* reaction Ti(CH3)2Cp2(g) + 5 Al(CH3)3(g) + 17/2 H2(g) → Al3Ti(s) + 2 AlCp(g) + 17 CH4(g): rev-vdW-DF2 (remark: this method missed its lab check, putting depositions too far uphill) electronic reaction energy -9.66 eV, reaction free energy with each gas at 1 bar (200 °C) -9.81 eV, reaction free energy with each gas at 1 bar (300 °C) -10.11 eV, reaction free energy with each gas at 1 bar (400 °C) -10.34 eV
* reaction Pt(CH3)3Cp(g) + 23 H2O2(g) → Pt(s) + 8 CO2(g) + 30 H2O(g): optB88-vdW//rev-vdW-DF2 (remark: this method missed its lab check, putting depositions too far uphill) electronic reaction energy -72.42 eV, reaction free energy with each gas at 1 bar (200 °C) -81.62 eV, reaction free energy with each gas at 1 bar (300 °C) -83.45 eV, reaction free energy with each gas at 1 bar (400 °C) -85.23 eV
* reaction Zr(CH3)2Cp2(g) + Si2H6(g) → ZrSi2(s) + CpH(g) + 7/2 C2H4(g) + H2(g): r2SCAN+rVV10//rev-vdW-DF2 (remark: this method missed its lab check, putting depositions too far uphill) electronic reaction energy 1.24 eV, reaction free energy with each gas at 1 bar (200 °C) -0.94 eV, reaction free energy with each gas at 1 bar (300 °C) -1.42 eV, reaction free energy with each gas at 1 bar (400 °C) -1.88 eV
* reaction 7 Al(C2H5)3(g) + ZrF4(g) → ZrAl3(s) + 4 Al(C2H5)2F(g) + 13 C2H4(g) + 13/2 H2(g): r2SCAN+rVV10//rev-vdW-DF2 (remark: this method missed its lab check, putting depositions too far uphill) electronic reaction energy 11.60 eV, reaction free energy with each gas at 1 bar (200 °C) 0.25 eV, reaction free energy with each gas at 1 bar (300 °C) -1.74 eV, reaction free energy with each gas at 1 bar (400 °C) -3.72 eV
* reaction Ru(hfac)2(CO)2(g) + CH3CH(CH3)OH(g) → Ru(s) + 2 Hhfac(g) + CH3C(CH3)O(g) + 2 CO(g), Hhfac: hexafluoroacetylacetone (enol), hfac: hexafluoroacetylacetonate: r2SCAN+rVV10//rev-vdW-DF2 (remark: this method missed its lab check, putting depositions too far uphill) electronic reaction energy 3.10 eV, reaction free energy with each gas at 1 bar (200 °C) 0.29 eV, reaction free energy with each gas at 1 bar (300 °C) -0.24 eV, reaction free energy with each gas at 1 bar (400 °C) -0.76 eV
* reaction 4/3 ScSi(s) + SiCl4(g) → 4/3 ScCl3(s) + 7/3 Si(s): RPBE//rev-vdW-DF2 (remark: not checked against measurements) electronic reaction energy -2.50 eV, reaction free energy with each gas at 1 bar (200 °C) -1.62 eV, reaction free energy with each gas at 1 bar (300 °C) -1.45 eV, reaction free energy with each gas at 1 bar (400 °C) -1.29 eV
* reaction Ir(C2H4)2(acac)(g) → Ir(s) + 2 CH2CO(g) + 2 C2H4(g) + 1/2 C2H2(g) + H2(g), acac: acetylacetonate: optB88-vdW//rev-vdW-DF2 (remark: this method missed its lab check, putting depositions too far uphill) electronic reaction energy 4.16 eV, reaction free energy with each gas at 1 bar (200 °C) 0.19 eV, reaction free energy with each gas at 1 bar (300 °C) -0.52 eV, reaction free energy with each gas at 1 bar (400 °C) -1.22 eV
* Co2(CO)8(g) + SiH2Cl2(g) → Co2Si(s) + 8 CO(g) + 2 HCl(g): rev-vdW-DF2 (remark: this method missed its lab check, putting depositions too far uphill) electronic reaction energy 6.49 eV, reaction free energy with each gas at 1 bar (200 °C) 0.61 eV, reaction free energy with each gas at 1 bar (300 °C) -0.51 eV, reaction free energy with each gas at 1 bar (400 °C) -1.61 eV
* reaction MoF6(g) + 7 Si2Cl6(g) → MoSi2(s) + 21/2 SiCl4(g) + 3/2 SiF4(g): RPBE//rev-vdW-DF2 (remark: this method missed its lab check, putting depositions too far uphill) electronic reaction energy -8.00 eV, reaction free energy with each gas at 1 bar (200 °C) -10.11 eV, reaction free energy with each gas at 1 bar (300 °C) -10.50 eV, reaction free energy with each gas at 1 bar (400 °C) -10.87 eV
* the reaction Mo((CH3)3CN)2Cl2(g) + 3/2 CH3OH(g) → Mo(s) + 2 CH3C(CH3)NH(g) + 3/2 CO(g) + 2 CH4(g) + 2 HCl(g): r2SCAN+rVV10//rev-vdW-DF2 (remark: this method missed its lab check, putting depositions too far uphill) electronic reaction energy 3.51 eV, reaction free energy with each gas at 1 bar (200 °C) -0.54 eV, reaction free energy with each gas at 1 bar (300 °C) -1.27 eV, reaction free energy with each gas at 1 bar (400 °C) -2.00 eV
* reaction WOF4(g) + H2(g) + 4/3 NH3(g) → W(s) + 2/3 N2(g) + H2O(g) + 4 HF(g): RPBE//rev-vdW-DF2 (remark: this method missed its lab check, putting depositions too far uphill) electronic reaction energy 3.15 eV, reaction free energy with each gas at 1 bar (200 °C) 1.60 eV, reaction free energy with each gas at 1 bar (300 °C) 1.27 eV, reaction free energy with each gas at 1 bar (400 °C) 0.94 eV
* reaction Ni(CH2CHCH2)Cp(g) + 5 AlH3(N(CH3)3)(g) → NiAl3(s) + AlH2Cp(g) + AlH2(CH2CHCH2)(g) + 5 N(CH3)3(g) + 11/2 H2(g): optB88-vdW//rev-vdW-DF2 (remark: this method missed its lab check, putting depositions too far uphill) electronic reaction energy -0.08 eV, reaction free energy with each gas at 1 bar (200 °C) -4.36 eV, reaction free energy with each gas at 1 bar (300 °C) -5.18 eV, reaction free energy with each gas at 1 bar (400 °C) -6.01 eV
* reaction 9 Cu(hfac)(vtms)(g) + 67 [Al(CH3)2Cl]2(g) + 117/2 H2(g) → Cu9Al4(s) + 63 AlH(CH3)2(g) + 67 Al(CH3)Cl2(g) + 9 vtms(g) + 18 C2H2(g) + 18 CO(g) + 66 CH3(g) + 54 HF(g), hfac: hexafluoroacetylacetonate, vtms: vinyltrimethylsilane, SiC5H12: r2SCAN+rVV10//rev-vdW-DF2 (remark: this method missed its lab check, putting depositions too far uphill) electronic reaction energy 286.27 eV, reaction free energy with each gas at 1 bar (200 °C) 139.71 eV, reaction free energy with each gas at 1 bar (300 °C) 111.93 eV, reaction free energy with each gas at 1 bar (400 °C) 84.43 eV
* reaction 2 NiCp(NO)(g) + 5 [Al(CH3)2Cl]2(g) + 25/2 H2(g) → Ni2Al3(s) + 2 AlCp(g) + 5 Al(CH3)Cl2(g) + 15 CH4(g) + 2 NH3(g) + 2 H2O(g): RPBE//rev-vdW-DF2 (remark: this method missed its lab check, putting depositions too far uphill) electronic reaction energy -12.66 eV, reaction free energy with each gas at 1 bar (200 °C) -15.15 eV, reaction free energy with each gas at 1 bar (300 °C) -16.02 eV, reaction free energy with each gas at 1 bar (400 °C) -16.81 eV
* reaction Ti(N(CH3)2)4(g) + 1/2 Si2H6(g) → TiSi(s) + 4 CH3NCH2(g) + 7/2 H2(g): rev-vdW-DF2 (remark: this method missed its lab check, putting depositions too far uphill) electronic reaction energy 4.81 eV, reaction free energy with each gas at 1 bar (200 °C) 0.28 eV, reaction free energy with each gas at 1 bar (300 °C) -0.51 eV, reaction free energy with each gas at 1 bar (400 °C) -1.31 eV
* reaction Cu(dmap)2(g) + 2 [Al(CH3)2Cl]2(g) → Cu(s) + 2 Al(dmap)(CH3)2(g) + 2 Al(CH3)Cl2(g) + 2 CH3(g), dmap: 1-dimethylamino-2-propoxide: r2SCAN+rVV10//rev-vdW-DF2 (remark: this method missed its lab check, putting depositions too far uphill) electronic reaction energy 1.61 eV, reaction free energy with each gas at 1 bar (200 °C) -0.84 eV, reaction free energy with each gas at 1 bar (300 °C) -1.29 eV, reaction free energy with each gas at 1 bar (400 °C) -1.74 eV
* reaction Ni(iPr-dad)2(g) + 24 H2O(g) → Ni(s) + 12 CO2(g) + 4 HCN(g) + 38 H2(g), iPr-dad: 1,4-diisopropyl-1,4-diazabutadiene: rev-vdW-DF2 (remark: this method missed its lab check, putting depositions too far uphill) electronic reaction energy 20.89 eV, reaction free energy with each gas at 1 bar (200 °C) -2.95 eV, reaction free energy with each gas at 1 bar (300 °C) -6.40 eV, reaction free energy with each gas at 1 bar (400 °C) -9.94 eV
* reaction Zr(N(CH3)2)4(g) → Zr(s) + 4 CH3NCH2(g) + 2 H2(g): optB88-vdW//rev-vdW-DF2 (remark: this method missed its lab check, putting depositions too far uphill) electronic reaction energy 6.68 eV, reaction free energy with each gas at 1 bar (200 °C) 2.67 eV, reaction free energy with each gas at 1 bar (300 °C) 1.97 eV, reaction free energy with each gas at 1 bar (400 °C) 1.27 eV
* reaction MoO2Cl2(g) + 4 NH3(g) → MoN(s) + 3 H2(g) + 3/2 N2(g) + 2 HCl(g) + 2 H2O(g): rev-vdW-DF2 (remark: this method missed its lab check, putting depositions too far uphill) electronic reaction energy 2.73 eV, reaction free energy with each gas at 1 bar (200 °C) -0.02 eV, reaction free energy with each gas at 1 bar (300 °C) -0.42 eV, reaction free energy with each gas at 1 bar (400 °C) -0.83 eV
* reaction of 5 Mo(CO)6(g) with 6 SiH3Cl(g) to give Mo5Si3(s), 3 SiCl2(g), 30 CO(g) and 9 H2(g): optB88-vdW//rev-vdW-DF2 (remark: this method missed its lab check, putting depositions too far uphill) electronic reaction energy 26.28 eV, reaction free energy with each gas at 1 bar (200 °C) 3.86 eV, reaction free energy with each gas at 1 bar (300 °C) -0.38 eV, reaction free energy with each gas at 1 bar (400 °C) -4.58 eV
* the reaction Co(EtCp)2(g) + Si2Cl6(g) + 8 H2(g) → CoSi2(s) + 7 C2H4(g) + 6 HCl(g): r2SCAN+rVV10//rev-vdW-DF2 (remark: this method missed its lab check, putting depositions too far uphill) electronic reaction energy 5.30 eV, reaction free energy with each gas at 1 bar (200 °C) 2.72 eV, reaction free energy with each gas at 1 bar (300 °C) 2.08 eV, reaction free energy with each gas at 1 bar (400 °C) 1.47 eV
* reaction Co(iPr-amd)2(g) + 12 H2O2(g) → Co(s) + 12 CO2(g) + 4 HCN(g) + 27 H2(g), iPr-amd: N,N'-diisopropylacetamidinate: optB88-vdW//rev-vdW-DF2 (remark: this method missed its lab check, putting depositions too far uphill) electronic reaction energy -20.78 eV, reaction free energy with each gas at 1 bar (200 °C) -44.41 eV, reaction free energy with each gas at 1 bar (300 °C) -48.15 eV, reaction free energy with each gas at 1 bar (400 °C) -51.93 eV
* reaction Cu(hfac)(cod)(g) + 2 Al(CH3)3(g) → CuAl2(s) + cod(g) + CHCCHCCF2(g) + 2 HCHO(g) + 4 CH3F(g) + 1/2 H2(g), cod: 1,5-cyclooctadiene, hfac: hexafluoroacetylacetonate: r2SCAN+rVV10//rev-vdW-DF2 (remark: this method missed its lab check, putting depositions too far uphill) electronic reaction energy 6.97 eV, reaction free energy with each gas at 1 bar (200 °C) 2.96 eV, reaction free energy with each gas at 1 bar (300 °C) 2.17 eV, reaction free energy with each gas at 1 bar (400 °C) 1.41 eV
* the reaction Ni(iPr-dad)2(g) + SiH3Cl(g) → NiSi(s) + 2 iPr-dad(g) + H2(g) + HCl(g), iPr-dad: 1,4-diisopropyl-1,4-diazabutadiene: r2SCAN+rVV10//rev-vdW-DF2 (remark: this method missed its lab check, putting depositions too far uphill) electronic reaction energy 0.56 eV, reaction free energy with each gas at 1 bar (200 °C) -1.11 eV, reaction free energy with each gas at 1 bar (300 °C) -1.43 eV, reaction free energy with each gas at 1 bar (400 °C) -1.76 eV
* overall reaction HfF4(g) + 8 SiH2I2(g) = HfSi2(s) + 4 SiI4(g) + 2 SiF2(g) + 8 H2(g): rev-vdW-DF2 (remark: this method missed its lab check, putting depositions too far uphill) electronic reaction energy 2.10 eV, reaction free energy with each gas at 1 bar (200 °C) -0.24 eV, reaction free energy with each gas at 1 bar (300 °C) -0.67 eV, reaction free energy with each gas at 1 bar (400 °C) -1.10 eV
* reaction TiCl4(g) + 8 SiH3Cl(g) → TiSi2(s) + 6 SiH2Cl2(g) + 6 H2(g): r2SCAN+rVV10//rev-vdW-DF2 (remark: this method missed its lab check, putting depositions too far uphill) electronic reaction energy -0.65 eV, reaction free energy with each gas at 1 bar (200 °C) -2.09 eV, reaction free energy with each gas at 1 bar (300 °C) -2.36 eV, reaction free energy with each gas at 1 bar (400 °C) -2.63 eV
* reaction Ti(CH3)2Cp2(g) + (CH3)2NNH2(g) → TiN(s) + 2 CpH(g) + CH3NCH2(g) + CH3(g) + CH4(g): r2SCAN+rVV10//rev-vdW-DF2 (remark: this method missed its lab check, putting depositions too far uphill) electronic reaction energy -0.20 eV, reaction free energy with each gas at 1 bar (200 °C) -2.76 eV, reaction free energy with each gas at 1 bar (300 °C) -3.21 eV, reaction free energy with each gas at 1 bar (400 °C) -3.66 eV
* reaction Ni(CH2CHCH2)2(g) + 4 SiH4(g) → NiSi2(s) + 2 SiH3CH2CHCH2(g) + 5 H2(g): RPBE//rev-vdW-DF2 (remark: this method missed its lab check, putting depositions too far uphill) electronic reaction energy -1.97 eV, reaction free energy with each gas at 1 bar (200 °C) -3.14 eV, reaction free energy with each gas at 1 bar (300 °C) -3.37 eV, reaction free energy with each gas at 1 bar (400 °C) -3.61 eV
* reaction 5 Ti(CH3)2Cp2(g) + 9 SiH2I2(g) → Ti5Si3(s) + 10 CpH(g) + 6 SiHI3(g) + 5 C2H4(g) + 6 H2(g): RPBE//rev-vdW-DF2 (remark: this method missed its lab check, putting depositions too far uphill) electronic reaction energy 4.66 eV, reaction free energy with each gas at 1 bar (200 °C) -4.63 eV, reaction free energy with each gas at 1 bar (300 °C) -6.41 eV, reaction free energy with each gas at 1 bar (400 °C) -8.16 eV
* the reaction Hf(N(CH3)2)3Cp(g) + SiH3CH3(g) → HfSi(s) + 9/2 C2H4(g) + 3 HCN(g) + 4 H2(g): rev-vdW-DF2 (remark: this method missed its lab check, putting depositions too far uphill) electronic reaction energy 9.06 eV, reaction free energy with each gas at 1 bar (200 °C) 1.52 eV, reaction free energy with each gas at 1 bar (300 °C) 0.17 eV, reaction free energy with each gas at 1 bar (400 °C) -1.18 eV
* reaction 11/3 Ni2Al3(s) + Ni(acac)2(g) → 4/3 Al2O3(s) + 25/3 NiAl(s) + 13/2 C(s) + 7/2 CH4(g), acac: acetylacetonate: optB88-vdW//rev-vdW-DF2 (remark: this method missed its lab check, putting depositions too far uphill) electronic reaction energy -16.30 eV, reaction free energy with each gas at 1 bar (200 °C) -17.53 eV, reaction free energy with each gas at 1 bar (300 °C) -17.73 eV, reaction free energy with each gas at 1 bar (400 °C) -17.92 eV
* reaction NbH3Cp2(g) + 2 SiHCl3(g) + 3/2 H2(g) → NbSi2(s) + 2 CpH(g) + 6 HCl(g): rev-vdW-DF2 (remark: this method missed its lab check, putting depositions too far uphill) electronic reaction energy 4.01 eV, reaction free energy with each gas at 1 bar (200 °C) 1.60 eV, reaction free energy with each gas at 1 bar (300 °C) 1.09 eV, reaction free energy with each gas at 1 bar (400 °C) 0.59 eV